Simulation summary

1. platinum dialuminide (PtAl2) in #225, vacancy-mediated migration of tungsten, substitutional on the Al site, paired with V_Al: PBEsol on r2SCAN geometries (remark: the same calculation in r2SCAN missed its lab check) diffusion activation energy at constant vacancy concentration 1.59 eV